Simulation summary

crystal, space group, functional, Drude plasma energy ħω_p [eV]
BiGa2O4, I41/amd, "r2SCAN, from the optical spectrum", 3.08